Formula	Case	Theory	Remark	(+2/+3) triple donor level above the valence band [eV]	(+2/+3) triple donor level below the conduction band [eV]
m-hafnium oxide	Au in an interstitial position, total spin moment of 0 μB in the +3 charge state and 1 μB in the +2 charge state	DD-r²SCAN	one charge is never the lowest (negative U)	2.54	4.04